DFT results

According to r²SCAN, Y17CoZr6O36 [P1, triclinic] has a density of 5.19 g/cm³, an energy above competing phases of 125 meV/atom and a cohesive energy of 7.15 eV/atom.

At the r²SCAN (on a learned potential's structures, which DFT didn't relax again where its forces were small, with any size correction from that potential's own relaxations) level, ZnAl2GeN4 [Pmn21, orthorhombic] (ion: Cu, by: interstitial, directions: 1) shows a migration barrier for interstitial Cu along the easiest path of 0.557 eV.

At the r²SCAN+U level, In3VO6 [Ia-3] shows a magnetic moment of 0.0 μB per atom.

According to r²SCANh, Cd3Zn12RuSe16 [I-42m, tetragonal] has a magnetic moment of 0.1 μB per atom.

According to r²SCAN, TiNbSbO6 [P1] has a bulk modulus of 80 GPa.

At the r²SCAN level, Zr2Co3Ga(0001) [P63/mmc, hexagonal] shows a surface energy of 2.1 J/m².

At the HSE06+D3 level, InGeTe3 [P-31m, trigonal] shows a formation energy of -0.2 eV per atom.

At the HSE level, CaTiTeO6 [P312, trigonal] shows a theoretical least direct gap of 4.71 eV, a theoretical band gap with spin-orbit coupling of 4.40 eV, a density of 4.48 g/cm³ and an energy above competing phases of -26 meV/atom.

According to r²SCAN, Ca2PtO4 [Cmmm, orthorhombic] has a density of 5.59 g/cm³, an energy above competing phases of 6 meV/atom and a cohesive energy of 5.22 eV/atom.

According to GGA-PBEsol, YZr4N6 [Cmcm] has a formation energy of -1.8 eV per atom.

According to r²SCAN+rVV10, Ag4Hg3Sn2Se9 [P1] has a magnetic moment of 0.0 μB per atom.

According to r²SCAN+rVV10, K8Pb3MgCl16 [C2/m, monoclinic] has a bulk modulus of 22 GPa.

According to r²SCAN, Sm2FeIr3(10-11) [R-3m, rhombohedral] has a work function of 3.1 eV.

According to r²SCAN+rVV10, Pt2Bi5 [C2/c] has a shear modulus of 22 GPa and a Young's modulus of 61 GPa.

According to r²SCAN, Mn2Pd4AlSn [P4/mmm, tetragonal] (remark: the magnetic order is undecided) has a largest atomic moment of 4.25 μB, a magnetisation of 0.00 T, a size of the spin polarisation at Fermi level of 0.00 % and a lead of parallel spins over the best other order of -4 meV per magnetic atom.

According to r²SCAN+rVV10, zinc-blende GaN has a magnetic moment of 0.0 μB per atom.

At the r²SCAN+rVV10 level, C40 NbSi2 [P6222] shows a magnetic moment of 0.0 μB per atom.

According to r²SCAN, half-Heusler NbCoSb(331) has a surface energy of 1.2 J/m².

According to r²SCAN, YCu5Al7(101) [Imm2, orthorhombic] has a surface energy of 1.5 J/m².

At the r²SCAN level, Ag6MgS4 [P42/nmc] shows a density of 5.61 g/cm³, an energy above competing phases of 47 meV/atom and a cohesive energy of 3.15 eV/atom.

At the r²SCAN level, Sc3SiTe2 [I4/mmm, tetragonal] shows a mean surface energy of the equilibrium shape of 0.34 J/m², a share of the equilibrium shape on its main form of face of 55 %, a flatness of the equilibrium shape of 2.42, an elongation of the equilibrium shape of 1, a sphericity of the equilibrium shape of 0.73 and a formation energy of a 5 nm particle of -1.058 eV per atom.

At the r²SCAN+rVV10 level, Ba2YGaTe5 [Cmc21, orthorhombic] shows a density of 5.56 g/cm³, an energy above competing phases of 0 meV/atom and a cohesive energy of 4.24 eV/atom.

According to r²SCAN, FeCo6Al5 [Cmmm, orthorhombic] has a largest atomic moment of 3.02 μB, a magnetisation of 0.00 T, a size of the spin polarisation at Fermi level of 0.00 % and a lead of parallel spins over the best other order of -14 meV per magnetic atom.

According to r²SCAN+U+rVV10, CoMoSeO6 [P21212, orthorhombic] has a volume of 12 Å³ per atom.

At the r²SCAN level, Si2Te [Pmmn, orthorhombic] shows a magnetic moment of 0.0 μB per atom.

According to r²SCAN, WCo3(11-22) [P-6m2, hexagonal] has a surface energy of 2.2 J/m².

According to r²SCAN, Th4PdAg [I422, tetragonal] has a volume of 27 Å³ per atom.

According to r²SCAN, YAg2Zn3 [P6/mmm] has a bulk modulus of 95 GPa.

According to r²SCAN, Bi2(SeO3)3 [P21/c, monoclinic] has a shear modulus of 21 GPa and a Young's modulus of 51 GPa.

At the r²SCAN level, RbP3O8 [Pc, monoclinic] shows a theoretical band gap of 5.8 eV.

According to r²SCAN, Ag5Se3(101) [P-1, triclinic] has a surface energy of 0.3 J/m².

According to HSE, Mg7Al22O40 [Cm, monoclinic] has a theoretical least direct gap of 4.71 eV.